DFT results

Al5Ni4Ti in P4/mmm, tetragonal
functional: PET-OMat-S (machine-learned potential)
elastic constant C44: 119.6 GPa
Poisson's ratio (Hill average): 0.279
longitudinal speed of sound in a polycrystal: 6.728 km/s
transverse speed of sound in a polycrystal: 3.726 km/s
elastic Debye temperature: 527.9 K

PtCoSe4 in C2/m, monoclinic
functional: SG4
density of states within about 0.2 eV of the Fermi level: 0.356 states/eV per atom